DFT results

[N12] Co2Nb3Si4Ti (C2): formation enthalpy = -0.94 eV per atom